Simulation summary

The reaction [C2H3O2]* + Ru(EtCp)(dmpd) → dmpd* + [C2H3O2]Ru(EtCp) (Ru(EtCp)(dmpd) = (2,4-dimethylpentadienyl)(ethylcyclopentadienyl)ruthenium) at a full inhibitor layer of acetic acid (bound by AcOH + OH* → C2H3O2* + H2O; 0.7 per nm²) on methylated amorphous SiO₂ with 2.8 Si-CH₃/nm² and 1.4 OH/nm² (model of SiOCH) (1.45 nm² cell) was studied in ωB97M-V//r2SCAN+rVV10 (remark: not checked against measurements; a higher saddle may lie on the way; from a constrained structure, not a true saddle; one patch of a glass that a learned potential made; the slab may have a lower form), where its transition-state level, with the zero of energy at the separated reactants equals 3.31 eV and its surface reaction barrier starting from the adsorbed state equals 4.08 eV.
Within ωB97M-V//r2SCAN+rVV10, the reaction Mo(CO)6 → MoC6O6(NH2)* (in which the surface's Si-N bond parts, with what it took from the surface in brackets) at a full inhibitor layer of acetic acid (bound by AcOH + NH2* → C2H3O2* + NH3; 4.3 per nm²) on a-Si₃N₄ with an areal density of 4.3 per nm² for NH₂ and 4.3 per nm² for NH (1.16 nm² cell) (remark: not checked against measurements; its edge-sharing tetrahedra may be unusually reactive; one patch of a glass that a learned potential made; the slab has a lower form) is found to have a transition-state level, with the zero of energy at the separated reactants of 1.15 eV, a surface reaction barrier starting from the adsorbed state of 1.83 eV, a change in transition-state energy due to the inhibitor (inhibited − uninhibited, most favorable site on each) of -0.01 eV and an adsorbed-product state energy with respect to the isolated reactants of -0.46 eV.